a-SiO₂ with a surface OH coverage of 4.1 per nm², reaction O-H* + Ir(acac)3 → O-Ir(acac)2* + Hacac (Ir(acac)3 = tris(acetylacetonato)iridium) at a full inhibitor layer of (dimethylamino)trimethylsilane (bound by SiMe3(NMe2) + H* → SiC3H9* + C2H7N; 2.8 per nm²), 1.45 nm² supercell by ωB97M-V//r2SCAN+rVV10 (remark: not checked against measurements; from a constrained structure, not a true saddle; one patch of a glass that a learned potential made; the slab has a lower form) → ΔE‡ relative to the separated reactants 3.23 eV
bare Ru(0001), reaction HfCp(NMe2)3 → Hf(C5H5)(NMe2)2* + NMe2* (HfCp(NMe2)3 = (cyclopentadienyl)tris(dimethylamido)hafnium) at a full inhibitor layer of bis(dimethylamino)dimethylsilane (bound by SiMe2(NMe2)2 → SiC6H17N2* + ½ H2; 1.9 per nm²), 1.57 nm² cell by rev-vdW-DF2//r2SCAN+rVV10 (remark: not checked against measurements; an unconfirmed saddle; the inhibitors move aside, over an unknown barrier) → ΔE‡ relative to the separated reactants 2.32 eV, activation barrier from the adsorbed state 2.98 eV, change in transition-state energy due to the inhibitor (inhibited − uninhibited, most favorable site on each) 4.10 eV
amorphous Si3N4 with 4.3 NH2 and 4.3 NH per nm², reaction [C8H17O3P]H* + MoCl5 → [C8H17O3P]MoCl4* + HCl at a full inhibitor layer of octylphosphonic acid (bound by OctPO3H2 + NH2* → PC8H18O3* + NH3; 4.3 per nm²), 1.16 nm² cell by HSE06-D3(BJ)//r2SCAN+rVV10 (remark: not checked against measurements; from a constrained structure, not a true saddle; its edge-sharing tetrahedra may be unusually reactive; one patch of a glass that a learned potential made; the products lie above the transition state; the slab has a lower form) → ΔE‡ relative to the separated reactants 1.66 eV
amorphous HfO2 with 6.7 OH per nm², reaction O-H* + HfCp2Cl2 → O-Hf(C5H5)2Cl* + HCl (HfCp2Cl2 = dichlorobis(cyclopentadienyl)hafnium) at a full inhibitor layer of butanethiol (bound by BuSH + OH* → C4H9S* + H2O; 3.3 per nm²), less one molecule per cell,, 1.19 nm² cell by ωB97M-V//r2SCAN+rVV10 (remark: not checked against measurements; from a constrained structure, not a true saddle; one patch of a glass that a learned potential made) → ΔE‡ relative to the separated reactants -0.90 eV, activation barrier from the adsorbed state 0.05 eV, change in transition-state energy due to the inhibitor (inhibited − uninhibited, most favorable site on each) -0.29 eV
pristine W(110), reaction MoF6 → MoF5* + F* at a full inhibitor layer of bis(dimethylamino)dimethylsilane (bound by SiMe2(NMe2)2 → SiC4H12N* + C2H6N*; 1.3 per nm²), 1.48 nm² supercell by r2SCAN+rVV10 (remark: not checked against measurements; an unconfirmed saddle; other bonds change too; the inhibitors move aside, over an unknown barrier) → ΔE‡ relative to the separated reactants -3.05 eV, activation barrier from the adsorbed state 0.16 eV, change in transition-state energy due to the inhibitor (inhibited − uninhibited, most favorable site on each) 0.20 eV
a-Al₂O₃ with a surface OH coverage of 7.2 per nm², reaction [C6H13S]* + MoO2Cl2 → Cl* + [C6H13S]MoO2Cl at a full inhibitor layer of hexanethiol (bound by HexSH + OH* → C6H13S* + H2O; 4.5 per nm²), less one molecule per cell,, 1.11 nm² supercell by r2SCAN+rVV10 (remark: not checked against measurements; from a constrained structure, not a true saddle; one patch of a glass that a learned potential made; the products lie above the transition state; the slab has a lower form; the top may be a constrained point on the way into the layer) → ΔE‡ relative to the separated reactants 0.02 eV